{"formula": "bond scission of adsorbed COOH that gives CO2* and H* on molybdenum (111)", "xc": "r2SCAN+rVV10//rev-vdW-DF2", "remark": "the same calculation in rev-vdW-DF2 missed its lab check", "activation barrier from the adsorbed reactant [eV]": 0.52}
{"formula": "reaction Ru(cymene)(chd)* → Ru(cyclo[CH2CHCHCHCHCH])(cymene)* + H* on Ru(10-15)", "case": "chd: 1,3-cyclohexadiene, cymene: p-cymene", "xc": "rev-vdW-DF2", "remark": "this method missed its lab check", "activation barrier from the adsorbed reactant [eV]": 0.08, "energy of the transition state relative to the gas-phase reactant [eV]": -5.59}